{"formula": "clean monoclinic HfO₂(001)", "case": "ordered monolayer of the phosphonic acid C11H26NO3P (R-PO(OH)2 → RPO3H* + H*, R = 11-aminoundecyl, H* on a surface anion), packing density 2.53 molecules/nm², 2 per supercell", "xc": "rev-vdW-DF2", "remark": "this kind of calculation missed its lab check; such tilts were far too large; protons moved, so the layer isn't quite the equation's product; includes a rearrangement of the surface", "average tail tilt angle from the surface normal [°]": 62}
{"formula": "bare Rh(111)", "case": "ordered monolayer of the phosphonic acid C6H2F5O3P (R-PO(OH)2 → RPO3H* + ½ H2, R = pentafluorophenyl), 4.02 molecules per nm², 2 per cell", "xc": "rev-vdW-DF2", "remark": "this kind of calculation missed its lab check; such tilts were far too large", "average tail tilt angle from the surface normal [°]": 10.5}
{"formula": "bare Co(0001)", "case": "ordered monolayer of the carboxylic acid C12H24O3 (R-COOH → RCOO* + ½ H2, R = 11-hydroxyundecyl), 5.44 molecules per nm², 2 per cell", "xc": "rev-vdW-DF2", "remark": "this kind of calculation missed its lab check; such tilts were far too large", "average tail tilt angle from the surface normal [°]": 18}
{"formula": "pristine Ag(111)", "case": "ordered monolayer of the thiol C11H25NS (R-SH → RS* + ½ H2, R = 11-aminoundecyl), packing density 5.56 molecules/nm², 2 per supercell", "xc": "rev-vdW-DF2", "remark": "this kind of calculation missed its lab check; without the metal adatoms that real thiolates bind; such tilts were far too large", "average tail tilt angle from the surface normal [°]": 15.5}
{"formula": "pristine Au(111)", "case": "ordered monolayer of the phosphonic acid C7H9O3P (R-PO(OH)2 → RPO3H* + ½ H2, R = benzyl), packing density 4.58 molecules/nm², 2 per supercell", "xc": "rev-vdW-DF2", "remark": "this kind of calculation missed its lab check; such tilts were far too large; without the herringbone reconstruction", "average tail tilt angle from the surface normal [°]": 22}
{"formula": "bare θ-TaN(0001), ending in Ta", "case": "ordered monolayer of the phosphonic acid C10H6F17O3P (R-PO(OH)2 → RPO3H* + ½ H2, R = 1H,1H,2H,2H-perfluorodecyl), 3.84 molecules per nm², 2 per cell", "xc": "rev-vdW-DF2", "remark": "this kind of calculation missed its lab check; such tilts were far too large; a head's P has sunk onto the metal, so it's no plain phosphonate; a packing that reacted further is lower, so the layer may not last; a proton has passed between the heads, so the equation gives their average form", "average tail tilt angle from the surface normal [°]": 20.5}
{"formula": "bare rutile TiO₂(110)", "case": "ordered monolayer of the sulfonic acid C8H18O3S (R-SO3H → RSO3* + H*, R = octyl, H* on a surface anion), packing density 3.49 molecules/nm², 2 per supercell", "xc": "rev-vdW-DF2", "remark": "this kind of calculation missed its lab check; sensitive to the slab's thickness; such tilts were far too large", "average tail tilt angle from the surface normal [°]": 50}
{"formula": "bare Ir(111)", "case": "ordered monolayer of the carboxylic acid C12H24O2 (R-COOH → RCOO* + ½ H2, R = undecyl), 4.49 molecules per nm², 2 per cell", "xc": "rev-vdW-DF2", "remark": "this kind of calculation missed its lab check; such tilts were far too large", "average tail tilt angle from the surface normal [°]": 39.5}